Calculated properties

zinc-blende boron arsenide (-1.5% biaxial strain in the (001) plane) was studied in SCAN, where its harmonic mean of the directional hole effective masses equals 0.227 m0, its strain energy per atom equals 6.580 meV atom⁻¹ and its direction-averaged in-plane stress σip (positive for tension) equals -5.252 GPa.
Within mBJ, tetragonal Sr2ZnN2 (space group No. 139) (remark: doubtful) is found to have a harmonic mean of the directional hole effective masses of 0.939 m0.
Within PBE, rhombohedral ordered In0.5Al0.5N (space group No. 160) (-1.6% biaxial strain in the (0001) plane) is found to have a harmonic mean of the directional hole effective masses of 0.353 m0.
Within PBE+D3, tetragonal ordered Mg0.5Zn0.5Te (space group No. 115) (-0.5% biaxial strain in the (001) plane) is found to have a harmonic mean of the directional hole effective masses of 0.270 m0, a strain energy per atom of 0.230 meV atom⁻¹ and a direction-averaged in-plane stress σip (positive for tension) of -0.240 GPa.